Calculated properties

HSE06 run on periclase (MgO), arsenic in an interstitial position (As_i), charge -1 finished: distance from As to O (the nearest O) = 1.78 Å, stretching force constant between As and O (the nearest O) = 27.5 eV/Å², distance from As to Mg (the 3 nearest Mg) = 2.23 Å, stretching force constant between As and Mg (the 3 nearest Mg) = 14.6 eV/Å²
r²SCAN run on cubic W [Im-3m, No. 229], freestanding 1.12-nm-thick (110)-oriented thin film, 5 atomic layers, with 7 N atoms/nm² adsorbed in an ordered layer on the top face finished: density of states at the Fermi level (per atom of the conductor) = 0.561 states/(eV atom)